Q: What does DFT (r2SCAN) give for RaAg (Cmcm, orthorhombic)?
A: The logarithmic moment ω_log of the Eliashberg spectral function at the r2SCAN level is 6.0 meV and the λ⟨ω²⟩ is 14 meV².

Q: What does DFT (r2SCAN) give for Re4CN (P-6m2, hexagonal)?
A: The B0 is 423 GPa.

Q: What does the Boltzmann equation for a metal (r²SCAN, scaled by Ziman's formula, with PBEsol's spin-orbit correction) give for Y4NiAu3 (Pmm2)?
A: The ρph(77 K) from Ziman's formula (r2SCAN, with any SOC correction) is 6.16 μΩ·cm.

Q: What does Boltzmann equation in PET-MAD, on a structure that the potential relaxed and DFT didn't give for MgPdO3 (R-3, rhombohedral) (temperature: 300)?
A: The MLIP-BTE fraction of phonon thermal conductivity arising from intermode tunneling at 300 K is 1.17 %, the relative contribution of four-phonon processes to the scattering of heat-carrying modes at 300 K, from the Boltzmann transport equation with a machine-learned potential is 4.1 %, the phonon MFP at 50% of cumulative κL at 300 K from the Boltzmann transport equation with an MLIP is 70.3 nm, the lattice contribution to the a-axis thermal conductivity at 300 K (MLFF + BTE) is 22.52 W/m·K, the b-axis lattice thermal conductivity at 300 K (machine-learned interatomic potential, phonon BTE) is 22.52 W/m·K and the phonon thermal conductivity along the c axis at 300 K from the BTE with an ML potential is 16.10 W/m·K.

Task: estimate the DFT (r2SCAN) result for Sr2AgO3 (Immm, orthorhombic).
Answer: total magnetic moment per atom 0.0 μB per atom

Task: estimate the Boltzmann equation in PET-MAD, on a structure that the potential relaxed and DFT didn't result for SrThAsP (P2_1/c, monoclinic) (temperature: 300, grain: 50).
Answer: average lattice thermal conductivity at 300 K from the Boltzmann transport equation with a machine-learned potential 4.49 W/m·K, maximum directional lattice thermal conductivity κ_lat at T = 300 K (BTE with MLIP force constants) 4.85 W/m·K, Boltzmann-transport lattice thermal conductivity κl along the poorest-conducting direction at 300 K from a machine-learned force field 3.97 W/m·K, highest-to-lowest directional ratio of lattice thermal conductivity κl at 300 K obtained by solving the BTE with a machine learning potential (MLP) 1.22, mean phonon thermal conductivity κph at 300 K for isotopically pure material (Boltzmann transport, machine-learned force field) 4.51 W/m·K and mean relative phonon linewidth at 300 K (BTE, machine-learning potential) 1.26 %

Task: estimate the r²SCAN+rVV10 result for LiHf4Te8 (C2/m, monoclinic).
Answer: calculated band-gap energy 0.0 eV

Q: What does DFT (r2SCAN) give for Na2SnS3 (C2/m, monoclinic)?
A: The elastic shear modulus is 30 GPa and the elastic modulus (E) is 73 GPa.

Q: What does r²SCAN+rVV10 give for SrPtBi (P-6m2)?
A: The B0 is 56 GPa.

Task: estimate the DFT (r2SCAN) result for ordered ZnGa0.5Al1.5 (P6_3/mmc, hexagonal).
Answer: second-largest principal plasma energy ħω_p as a fraction of the largest 1, α_sol (flat surface) 10 %, T_vis (daylight, 10 nm thick film) 8 %, plasmonic figure of merit −ε′/ε″ at 633 nm 2.64, reflectance at 633 nm 92 % and reflectivity difference ΔR between polarisations at λ = 633 nm 1 points

Q: What does DFT (r2SCAN) give for InBr (Cmcm, orthorhombic)?
A: The density ρ is 4.97 g/cc, the E_compound − E_competing phases is -25 meV atom⁻¹ and the cohesion energy is 2.63 eV atom⁻¹.
In the lab, it shows a density of 4.96 g/cm³ (orthorhombic, 298 K).

Q: What does DFT (r2SCAN) give for Cr4AlSiB4 (P2/m)?
A: The maximum local moment m_max is 0.44 Bohr magnetons, the magnetisation μ0M is 0.01 T and the absolute DOS spin polarization at EF is 6 %.

Task: estimate the DFT (r2SCAN) result for As2S3 (C2, monoclinic).
Answer: high-frequency dielectric constant ε∞ (r2SCAN) 6.69
Measurements on As2S3 (phase not stated) find an electronic permittivity of 7.5.

Task: estimate the DFT (r2SCAN) result for NiVO2 (P2_1/m, monoclinic).
Answer: cell volume per atom 11 A^3/atom

Q: What does DFT (r2SCAN) give for cubic SrMoO3?
A: The elastic shear modulus is 88 GPa and the elastic modulus (E) is 228 GPa.
When it is measured, the shear modulus is 70 GPa (cubic perovskite).

Task: estimate the TASK result for YZnAsO (R-3m, rhombohedral).
Answer: calculated TASK band gap indirectness (E_dir − Eg) 0.22 eV